1. free-standing (110) slab of tetragonal (P42/nmc) ZrO₂ with 4 cation layers, H₂O adsorbed on both surfaces at 2 per 26 Å² each, indexed to lattice parameters 3.6, 3.6 and 5.2 Å: HSE06 on r2SCAN+rVV10 geometries (remark: not checked against measurements) energy relative to the bulk monoclinic (P21/c) phase and free H2O at 0 K 46.7 meV per cation, energy of the crystal that it was cut from relative to the bulk monoclinic (P21/c) phase 95.3 meV per cation